Task: estimate the rev-vdW-DF2//r2SCAN+rVV10 result for the reaction MoO2Cl2 → MoO2Cl* + Cl* at a full inhibitor layer of (dimethylamino)trimethylsilane (bound by SiMe3(NMe2) → SiC3H9* + C2H6N*; 1.1 per nm²) on Ru(0001) with a (2×2) overlayer of 0.25 ML O in hcp hollow sites (1.76 nm² of surface per supercell) (remark: not checked against measurements).
Answer: reaction energy before product desorption, relative to the separated reactants -2.39 eV

Task: estimate the r2SCAN+rVV10 result for the reaction RuCpEt(CO)2 → Ru(C5H5)Et(CO)* + CO* (RuCpEt(CO)2 = dicarbonyl(cyclopentadienyl)(ethyl)ruthenium) at a full inhibitor layer of acetylacetone (enol) (bound by Hacac → C5H7O2* + ½ H2; 3.4 per nm²), less one molecule per cell, on TiN (100), bare (1.78 nm² of surface per supercell) (remark: not checked against measurements; its electronic state is in doubt).
Answer: reaction energy before product desorption, relative to the separated reactants 0.80 eV